Calculated properties

1. NbCu7 (Fm-3m): DFT (r2SCAN) near-Fermi-level density of states (DOS, window half-width ≈ 0.2 eV) 0.428 states/eV per atom, DOS spin polarization near EF 37.46 %, highest spin magnetic moment among all atomic sites 0.943 μB
2. Li4MgP2 (No. 65): DFT (LDA) near-Fermi-level density of states (DOS, window half-width ≈ 0.2 eV) 0.241 states/eV per atom
3. Ta6SiC2 (No. 174): MS-B86bl near-Fermi-level density of states (DOS, window half-width ≈ 0.2 eV) 0.644 states/eV per atom
4. TaRuPb2O6 (No. 123), (110) biaxial strain, ε = +2%: DFT (PBEsol) near-Fermi-level density of states (DOS, window half-width ≈ 0.2 eV) 0.292 states/eV per atom, DOS spin polarization near EF -41.66 %, highest spin magnetic moment among all atomic sites 0.569 μB, E_strain 8.102 meV atom⁻¹, average in-plane stress (tensile positive) 5.251 GPa
5. Ru2Co (No. 63): HSE03 near-Fermi-level density of states (DOS, window half-width ≈ 0.2 eV) 0.836 states/eV per atom
6. Mn2CaC2 (No. 70), magnetic ordering: ferromagnetic: DFT (PBEsol) near-Fermi-level density of states (DOS, window half-width ≈ 0.2 eV) 0.674 states/eV per atom, DOS spin polarization near EF -53.49 %, highest spin magnetic moment among all atomic sites 0.807 μB
7. Bi2AgSb (No. 47): DFT (PBEsol) near-Fermi-level density of states (DOS, window half-width ≈ 0.2 eV) 0.451 states/eV per atom
8. Mo (Im-3m), +1.2% uniaxial strain along [001]: hybrid DFT (HSE06) near-Fermi-level density of states (DOS, window half-width ≈ 0.2 eV) 0.428 states/eV per atom, mean carrier speed at the Fermi energy 10.07 10⁵ m/s